At the DFT (PBE) level, P1 W1 (P-6m2, No. 187) (under an applied pressure of 10 GPa) shows an average DOS within approximately ±0.2 eV of the Fermi level of 0.367 states/eV per atom and an average vF of 7.030 10⁵ m/s. At the RPBE level, Au1 In1 Sn1 (F-43m, No. 216) shows an average DOS within approximately ±0.2 eV of the Fermi level of 0.376 states/eV per atom and an average vF of 10.49 10⁵ m/s. According to DFT (PBE), Co1 Cu1 Fe2 (P2/m, No. 10) has an average DOS within approximately ±0.2 eV of the Fermi level of 0.858 states/eV per atom, an average vF of 2.985 10⁵ m/s, a degree of spin polarisation around EF of -56.25 % and a maximum spin magnetic moment on a single atom of 2.538 μ_B. At the DFT (PBE) level, Ag1 Al3 Co2 (Cm, No. 8) (under an applied pressure of 1.5 GPa) shows an average DOS within approximately ±0.2 eV of the Fermi level of 0.539 states/eV per atom.